Computed values

* Ba2CdThS5 (Cmc21): r2SCAN+rVV10 volume per atom 27 A^3/atom
* Ca3Zn4P2 (P-62m): r2SCAN meta-GGA volume per atom 19 A^3/atom
* ScZrZn4 (F-43m): r2SCAN meta-GGA volume per atom 17 A^3/atom
* EuCuScS3 (Cmcm): r2SCAN meta-GGA volume per atom 20 A^3/atom